First-principles data

Co₃GaPb₂ (P6/mmm) by r²SCAN → volume per atom 18.3 Å³ per atom
Ni₂HfSi (P6₃/mmc) by r²SCAN → E_f -0.77 eV/atom